Computed values

We ran r²SCAN+rVV10 on a surface O atom (bonded to 3 Mo, and to Si of the adsorbate; 0.3 Å above the adsorbate-free surface's top heavy atom) beside reacted SiH3(NiPr2) (split into C6H16NSi (on O) and H (on Mo)) on Mo(110)-(2×1)-O (θ = 1/2, 3-fold hollow sites) (surface coverage 0.89 nm⁻²) (remark: other products may be lower) and found that its distance from O to its nearest bonded Mo neighbour is 2.13 Å, its maximum O–Mo bond length is 2.22 Å and its length of the O-Si bond to the adsorbed species is 1.70 Å.